{"compound": "Cd1 Mg2 S3", "space_group": "Fdd2, no. 43", "method": "r²SCAN+rVV10", "magnetic moment [μB/atom]": 0.00}
{"compound": "Ag3SbTe3", "space_group": "R3c", "method": "r²SCAN+rVV10", "magnetic moment [μB/atom]": 0.00}
{"compound": "Re3 Sc2 Ti1", "space_group": "R3̄m, no. 166", "method": "DFT-r2SCAN", "magnetic moment [μB/atom]": 0.00}
{"compound": "AgZnInTe3", "space_group": "C2221", "method": "r²SCAN+rVV10", "magnetic moment [μB/atom]": 0.00}
{"compound": "Mg2 S4 Sn1", "space_group": "Pnma, no. 62", "method": "DFT-r2SCAN", "magnetic moment [μB/atom]": 0.00}
{"compound": "Ga1 In1 N2", "space_group": "I4̄2d, no. 122", "method": "r²SCANh", "magnetic moment [μB/atom]": 0.00}
{"compound": "O4 Sn1 Ti1", "space_group": "Cmmm, no. 65", "method": "DFT-r2SCAN", "magnetic moment [μB/atom]": 0.00}
{"compound": "Al1 O6 V3", "space_group": "C2, no. 5", "method": "r²SCAN+U", "remark": "the magnetic order is undecided", "magnetic moment [μB/atom]": 0.20}
{"compound": "Au3 Na1 O4", "space_group": "P2₁/c, no. 14", "method": "r²SCANh", "magnetic moment [μB/atom]": 0.00}
{"compound": "Al1 Ti4", "space_group": "P2₁/m, no. 11", "method": "DFT-r2SCAN", "magnetic moment [μB/atom]": 0.00}
{"compound": "F6 Ni3 O6 Sb4", "space_group": "I4̄3m, no. 217", "method": "r²SCAN+U", "magnetic moment [μB/atom]": 0.00}
{"compound": "TiBi2H", "space_group": "R3m", "method": "DFT-r2SCAN", "magnetic moment [μB/atom]": 0.00}